First-principles data

At the rVV10 level, ZnPbSn4N2 (P-6m2) shows a calculated band gap of 0.00 eV. At the SevenNet-l3i5 (machine-learned potential) level, hexagonal Ir₃Cr (P6₃/mmc, no. 194) (ε_[0001] = +2.25%, uniaxial) shows a strain energy Es of 8.115 meV per atom and a σ (uniaxial, tension positive) of 8.427 GPa. According to MACE-MPA-0 (machine-learned potential), tetragonal HfZr₃CN₃ (P4/mmm, no. 123) has an enthalpy of formation of -1.61 eV per atom. According to DFT-PBEsol, hexagonal CuCoSb₃ (P6₃mc, no. 186) has an atomic volume of 19.7 Å3/atom. According to DFT (LDA), orthorhombic Li₅PS₄Cl₂ (Amm2, no. 38) (ε_[010] = -1.5%, uniaxial) has a harmonic mean of the directional hole effective masses of 1.217 mₑ. At the DFT-PBEsol level, hexagonal LaSeH (P-6m2, no. 187) shows a calculated band gap of 1.71 eV. At the r2SCAN+SOC level, rhombohedral PbSi₇C₃Ge₅ (R3m, no. 160) (remark: doubtful: it includes the strain energy of another functional's geometry) shows an enthalpy of formation of 0.39 eV per atom. According to PBEsol+DMFT, orthorhombic TiSi₂ (Cmmm, no. 65) has a highest long-lived on-site d-electron moment in the paramagnetic (PM) phase of 0.111 μ_B, a maximum equal-time d-shell moment of 1.630 μ_B and a ratio of the quasiparticle effective mass to the band mass of 1.118. At the TPSS level, Cd3S2Te (Immm) (remark: doubtful: it includes the strain energy of another functional's geometry) shows an enthalpy of formation of -0.41 eV per atom. At the r2SCAN+D3(BJ) level, monoclinic SnH₂F₂ (C2/c, no. 15) (under an applied pressure of 2 GPa) (remark: doubtful) shows a harmonic mean of the directional hole effective masses of 0.761 mₑ. At the SCAN level, tetragonal NbYGe (I4/mmm, no. 139) shows a N(E) within ~0.2 eV of EF of 1.013 states/eV per atom. According to DFT-PBEsol, Ni2CuSe6 (C2/m) (-1% uniaxial strain along [010]) has a cell parameter a of 11.08 Å, a b-axis length of 3.531 Å, a lattice parameter c of 8.001 Å, a ρ_calc of 6.963 g/cm³, a mean nearest-neighbour (NN) spacing of 2.380 Å and a shortest Cu–neighbor distance in the first coordination shell of 2.435 Å. At the rMS-RPBEl level, trigonal Ag₃CeSb₂ (P-3m1, no. 164) shows a maximum atom-resolved spin moment of 0.928 μ_B. According to PET-OMat-S (machine-learned potential), tetragonal Rb₂SBr₄ (I4/mmm, no. 139) ([100]–[001] shear strain: +1.5%) has a strain energy Es of 0.109 meV per atom and a shear stress of 0.059 GPa. At the MS0 level, tetragonal Ni₆NbSi (P4/mmm, no. 123) (remark: doubtful: it includes the strain energy of another functional's geometry) shows an enthalpy of formation of -0.30 eV per atom. According to SCAN+rVV10, tetragonal Co₂NbMoSi₄ (P-4m2, no. 115) (remark: doubtful: it includes the strain energy of another functional's geometry) has an enthalpy of formation of -0.19 eV per atom.